Formula, Symmetry, Method, V/N [Å³ per atom]
BaInSb, Cm, r²SCAN+rVV10, 34.8